Computed values

- Ni16ZrSi15O48 (P1): r2SCAN+U magnetization M 0.00 Bohr magnetons per atom
- ScCuIn2 (#63): r2SCAN+rVV10 magnetization M 0.00 Bohr magnetons per atom
- Ra3Bi2O8 (11-23) (#166): r²SCAN surface energy γ 0.53 J/m²
- Pb15WS48 (#1): r2SCAN+rVV10 volume per atom 26.5 Å³ per atom
- Li2SrSiS4 (I-42m): r²SCAN G 27 GPa, E 68 GPa
- Bi4Te5S (Cm): HSE theoretical minimum vertical gap between the valence and conduction bands 0.85 eV
- ErTa3C4 (#65): r²SCAN particle elongation (Gibbs–Wulff construction) 1.06, flatness of the crystal's equilibrium form 1.01, Wulff area fraction of the main facet family 68 %, average surface energy γ_avg of the Wulff particle 1.53 J/m², E_form (5 nm NP) -0.528 eV atom⁻¹, sphericity Ψ of the equilibrium particle shape 0.81
- Ni2SiO4 spinel (100): r2SCAN+U+rVV10 (remark: may be polar) surface energy γ 2.64 J/m²
- Nb3W5 (#160): r²SCAN volume per atom 16.5 Å³ per atom
- Y2AgS (010) (#63): r²SCAN surface energy γ 0.80 J/m²
- LiBaMg11 (#12): r2SCAN+rVV10 particle elongation (Gibbs–Wulff construction) 1.02, flatness of the crystal's equilibrium form 1.087, Wulff area fraction of the main facet family 15 %, average surface energy γ_avg of the Wulff particle 0.79 J/m², E_form (5 nm NP) 0.108 eV atom⁻¹, sphericity Ψ of the equilibrium particle shape 0.97
- BaNd2CuO5 (#127): r²SCAN G 66 GPa, E 170 GPa